1. C15 Ni₂La: DFT-r2SCAN interband part of Im ε(ω) at a photon energy of 0.5 eV 37, interband part of Im ε(ω) at a photon energy of 0.75 eV 69, interband part of Im ε(ω) at a photon energy of 1 eV 57, interband part of Im ε(ω) at a photon energy of 1.25 eV 47, interband part of Im ε(ω) at a photon energy of 1.5 eV 29, interband part of Im ε(ω) at a photon energy of 2 eV 25
2. rhombohedral Ni₂YCa [R3m, No. 160]: r²SCAN+rVV10 interband part of Im ε(ω) at a photon energy of 3 eV 8.2, interband part of Im ε(ω) at a photon energy of 5 eV 3.5
3. monoclinic Ga₃Pd₂La₂ [C2/m, No. 12]: DFT-r2SCAN interband part of Im ε(ω) at a photon energy of 0.5 eV 80, interband part of Im ε(ω) at a photon energy of 0.75 eV 55, interband part of Im ε(ω) at a photon energy of 1 eV 43, interband part of Im ε(ω) at a photon energy of 1.25 eV 34, interband part of Im ε(ω) at a photon energy of 1.5 eV 29, interband part of Im ε(ω) at a photon energy of 2 eV 19
4. rhombohedral Ga₄Pd₂IrBa [R-3m, No. 166]: DFT-r2SCAN interband part of Im ε(ω) at a photon energy of 0.5 eV 19, interband part of Im ε(ω) at a photon energy of 0.75 eV 22, interband part of Im ε(ω) at a photon energy of 1 eV 24, interband part of Im ε(ω) at a photon energy of 1.25 eV 23, interband part of Im ε(ω) at a photon energy of 1.5 eV 18, interband part of Im ε(ω) at a photon energy of 2 eV 13